Simulation summary

[MACE-MPA-0 (machine-learned potential)] tetragonal Ge2Si (I-4m2), +2% biaxial strain in the (001) plane: energy relative to the unstrained structure = 6.399 meV per atom, avg. in-plane stress (+ = tension) = 2.257 GPa
[PBE] hexagonal ordered Na0.75Li0.25S (P-6m2), -2% uniaxial strain along [0001]: energy relative to the unstrained structure = 1.491 meV per atom, applied uniaxial stress (σ > 0 for tension) = -0.982 GPa